DFT results

Within r2SCAN+rVV10, one Ti adatom on strained Ta(110) (ε_xx = ε_yy = +1.5%) (remark: functionals disagree on its spin) is found to have a distance to the closest Ta atom at the transition state for the easiest surface hop of 2.61 angstrom, a perpendicular height at the transition state for the most favourable hop, referenced to the clean surface's highest atom of 2.06 angstrom, a net Bader charge at the saddle point of the lowest-energy hopping path of 0.53 e and an adatom spin moment magnitude (Hirshfeld) at the lowest-barrier hopping saddle point of 1.72 μB.